Relaxed structures from a DFT study of the aqueous equilibrium [Y(H3SiO4)(H2O)7]²⁺ + H3SiO4⁻ ⇌ [Y(H3SiO4)2(H2O)6]⁺ + H2O; ligand, in any protonation state: silicate

They can include metastable forms and fragments. Learned potentials proposed many of the starting structures.

A dissolved species (18 H, 14 O, 2 Si and 1 Y atoms, charge +1, singlet), relaxed in B3LYP-D4 in a continuum of water:
35
pbc="F F F"
Y 0.095 0.994 -0.22
O -1.693 -2.399 0.964
Si -1.097 -1.347 2.104
O -0.004 -0.356 1.53
O -0.597 -2.394 3.272
O -2.339 -0.386 2.661
O 1.813 -2.843 -2.788
Si 1.315 -2.136 -1.378
O 0.653 -0.703 -1.53
O 2.653 -1.912 -0.399
O 0.351 -3.316 -0.76
O 0.849 2.93 1.052
O 2.491 0.688 0.378
O 1.613 2.197 -1.795
O -1.805 1.868 1.121
O -1.998 -0.266 -0.878
O -1.159 2.536 -1.638
H 2.709 -0.261 0.211
H 1.595 3.459 0.727
H 2.513 1.926 -1.552
H -1.803 -0.642 -1.752
H -2.186 1.176 1.707
H -2.073 -1.9 0.213
H -0.795 2.838 -2.485
H 2.488 -2.372 -3.298
H -3.157 -0.798 2.975
H 3.174 -2.676 -0.115
H -0.133 -2.027 4.038
H -0.336 -3.05 -0.111
H -2.554 2.255 0.643
H -2.843 0.203 -0.967
H 2.682 0.84 1.316
H -2.096 2.35 -1.805
H 1.519 1.961 -2.731
H 0.156 3.566 1.289

A dissolved species (16 H, 13 O, 2 Si and 1 Y atoms, charge +1, singlet), relaxed in B3LYP-D4 in a continuum of water:
32
pbc="F F F"
Y -1.065 0.345 0.264
O 2.638 1.24 -1.73
Si 1.189 0.771 -2.402
O -0.08 1.131 -1.51
O 1.348 -0.859 -2.592
O 1.198 1.489 -3.888
O 0.802 0.098 1.398
Si 2.213 -0.615 1.531
O 3.418 0.036 0.628
O 1.95 -2.205 1.077
O 2.887 -0.6 3.04
O -3.034 1.746 0.066
O -0.239 -1.854 -0.433
O -0.782 2.328 1.608
O -2.683 -0.646 -1.315
O -2.401 -0.894 1.857
H 2.79 2.19 -1.615
H 0.812 -1.38 -1.959
H 0.379 1.454 -4.404
H 3.164 0.456 -0.227
H 2.711 -2.783 0.92
H 2.398 -1.038 3.75
H -3.798 1.363 -0.393
H -3.393 2.323 0.758
H 0.513 -2.207 0.106
H -0.849 -2.588 -0.604
H -1.48 2.819 2.068
H -0.072 2.184 2.255
H -3.23 -1.372 -0.976
H -2.288 -0.986 -2.134
H -1.955 -1.513 2.457
H -3.061 -0.432 2.399

A dissolved species (18 H, 14 O, 2 Si and 1 Y atoms, charge +1, singlet), relaxed in B3LYP-D4 in a continuum of water:
35
pbc="F F F"
Y 0.15 0.999 -0.025
O -1.879 -2.443 0.037
Si -1.643 -1.62 1.461
O -0.442 -0.591 1.396
O -1.487 -2.869 2.521
O -3 -0.715 1.801
O 2.539 -2.459 -2.593
Si 1.684 -1.952 -1.27
O 1.066 -0.495 -1.371
O 2.718 -1.914 0.043
O 0.603 -3.181 -1.103
O 0.501 2.701 1.69
O 2.276 0.513 1.171
O 2.041 2.381 -0.882
O -2.056 1.739 0.865
O -1.685 -0.027 -1.433
O -0.677 2.804 -1.463
H 2.555 -0.399 0.913
H 1.288 3.267 1.646
H 2.837 2.046 -0.438
H -1.328 -0.216 -2.316
H -2.584 0.98 1.202
H -2.025 -1.812 -0.697
H -0.072 3.244 -2.08
H 3.312 -1.932 -2.842
H -3.871 -1.139 1.793
H 3.157 -2.726 0.334
H -1.247 -2.662 3.436
H -0.252 -2.981 -0.665
H -2.649 2.236 0.281
H -2.497 0.483 -1.579
H 2.183 0.496 2.135
H -1.492 2.645 -1.965
H 2.225 2.297 -1.831
H -0.25 3.3 1.828

A dissolved species (18 H, 14 O, 2 Si and 1 Y atoms, charge +1, singlet), relaxed in B3LYP-D4 in a continuum of water:
35
pbc="F F F"
Y 0.311 -0.207 -0.988
O 2.17 -0.556 2.564
Si 0.701 0.209 2.535
O 0.495 0.776 1.06
O -0.429 -0.933 2.93
O 0.606 1.344 3.725
O -2.916 -0.17 1.924
Si -2.706 0.679 0.504
O -1.874 -0.108 -0.599
O -4.231 1.102 0.044
O -1.912 2.057 0.968
O -0.179 2.182 -1.462
O 2.066 0.663 -2.452
O -0.696 -0.155 -3.244
O -0.089 -2.202 0.402
O 2.568 -0.829 -0.15
O 0.875 -2.236 -2.242
H 2.475 -1.009 3.364
H -0.958 1.836 1.119
H -1.363 -0.686 2.734
H 1.143 2.145 3.634
H -3.441 -0.984 1.878
H -4.356 1.393 -0.871
H -0.839 2.532 -0.837
H 0.585 2.775 -1.381
H 1.942 1.479 -2.962
H 2.939 0.736 -2.035
H -1.383 0.524 -3.332
H -0.09 -0.001 -3.987
H 0.638 -2.842 0.449
H -0.311 -1.996 1.336
H 2.615 -0.875 0.831
H 2.967 -1.649 -0.478
H 1.479 -2.875 -1.832
H 1.2 -2.118 -3.149

A dissolved species with 12 outer waters (42 H, 26 O, 2 Si and 1 Y atoms, charge +1, singlet), relaxed in B3LYP-D4 in a continuum of water:
71
pbc="F F F"
Y -0.093 0.414 0.248
O -2.415 -2.804 -0.249
Si -2.146 -2.278 1.297
O -0.852 -1.362 1.438
O -2.111 -3.694 2.131
O -3.419 -1.326 1.788
O 2.216 -3.044 -2.371
Si 1.24 -2.657 -1.092
O 0.772 -1.128 -1.152
O 2.107 -2.898 0.299
O 0.028 -3.761 -1.205
O 0.581 1.962 2.008
O 1.994 -0.415 1.319
O 1.752 1.731 -0.733
O -2.152 1.125 1.351
O -1.965 -0.351 -1.326
O -0.93 2.379 -1.031
H 2.066 -1.382 1.114
H 1.392 2.427 1.746
H 2.644 1.322 -0.69
H -1.559 -0.402 -2.218
H -2.76 0.383 1.549
H -2.419 -2.029 -0.859
H -0.438 2.455 -1.885
H 3.066 -2.53 -2.401
H -4.328 -1.634 1.653
H 1.8 -3.53 1.004
H -1.856 -3.668 3.065
H -0.862 -3.491 -0.886
H -2.72 1.904 1.161
H -2.685 0.315 -1.403
H 2.052 -0.308 2.292
H -1.872 2.253 -1.29
H 1.595 1.944 -1.678
H -0.036 2.677 2.338
O 0.388 -2.16 3.691
H -0.043 -1.807 2.866
H 0.962 -1.426 3.981
O -3.788 3.293 0.745
H -3.121 4.008 0.624
H -4.457 3.631 1.359
O 0.927 -2.587 -4.81
H 1.444 -2.798 -3.996
H 1.593 -2.431 -5.496
O -3.617 1.833 -1.532
H -3.919 2.382 -0.771
H -4.059 2.179 -2.321
O -1.502 4.726 0.293
H -1.156 3.98 -0.256
H -1.31 5.544 -0.19
O -0.152 -0.356 -3.488
H 0.125 -1.043 -4.133
H 0.29 -0.648 -2.635
O 0.657 2.179 -3.221
H 0.39 1.269 -3.52
H 0.759 2.729 -4.012
O 4.486 -1.561 -2.293
H 4.364 -0.889 -1.579
H 4.615 -1.045 -3.103
O 4.068 0.295 -0.291
H 3.477 -0.006 0.442
H 4.837 0.706 0.132
O 1.74 0.334 3.991
H 2.494 0.762 4.423
H 1.271 1.044 3.5
O 1.328 -4.359 2.395
H 2.085 -4.768 2.842
H 1.065 -3.592 2.967
O -0.954 3.969 2.859
H -1.18 4.36 1.982
H -1.798 3.659 3.221

A dissolved species with 12 outer waters (44 H, 27 O, 2 Si and 1 Y atoms, charge +1, singlet), relaxed in B3LYP-D4 in a continuum of water:
74
pbc="F F F"
Y -0.213 0.776 0.288
O -2.331 -2.472 0.469
Si -2.129 -1.701 1.932
O -0.956 -0.62 1.857
O -1.841 -2.88 3.034
O -3.521 -0.897 2.296
O 2.242 -3.057 -1.598
Si 1.302 -2.438 -0.382
O 0.792 -0.963 -0.711
O 2.168 -2.445 1.036
O 0.111 -3.552 -0.203
O 0.148 2.632 1.773
O 1.796 0.35 1.695
O 1.844 1.804 -0.799
O -2.598 1.526 0.975
O -1.884 -0.351 -1.211
O -0.934 2.485 -1.332
H 2.032 -0.584 1.519
H 0.848 3.244 1.451
H 2.675 1.296 -0.626
H -1.545 -0.722 -2.066
H -3.032 0.819 1.497
H -2.335 -1.818 -0.271
H -0.836 3.436 -1.035
H 2.843 -2.42 -2.057
H -4.391 -1.312 2.07
H 3.158 -2.331 1
H -0.878 -3.048 3.199
H -0.792 -3.225 0.015
H -3.162 1.653 0.179
H -2.652 0.202 -1.452
H 1.51 0.344 2.633
H -0.477 2.423 -2.186
H 1.693 1.681 -1.755
H -0.636 3.208 1.927
O 1.257 0.164 -3.076
H 1.076 -0.292 -2.204
H 0.509 -0.135 -3.626
O -5.879 -2.086 1.667
H -6.075 -2.028 0.718
H -6.652 -1.692 2.101
O 0.879 -3.008 3.467
H 1.349 -2.869 2.613
H 0.871 -2.118 3.874
O 0.443 -3.607 -3.667
H 0.931 -3.67 -4.502
H 1.135 -3.482 -2.976
O -1.075 -1.326 -3.632
H -1.811 -1.437 -4.253
H -0.569 -2.179 -3.66
O 1.864 4.264 0.357
H 2.029 3.453 -0.182
H 2.73 4.642 0.568
O 3.627 -1.075 -2.879
H 4.195 -1.199 -3.654
H 2.811 -0.601 -3.188
O 4.197 0.354 -0.633
H 4.95 0.954 -0.747
H 4.107 -0.121 -1.497
O 4.776 -1.889 0.867
H 4.657 -1.029 0.396
H 5.146 -1.657 1.733
O 0.479 -0.24 4.042
H -0.183 -0.336 3.297
H 0.053 0.301 4.722
O -0.73 4.983 -0.403
H -1.266 4.848 0.407
H 0.202 4.931 -0.1
O -3.597 1.832 -1.55
H -4.298 2.361 -1.958
H -2.748 2.302 -1.706
O -2.196 4.074 1.836
H -2.57 3.184 1.628
H -2.644 4.387 2.636
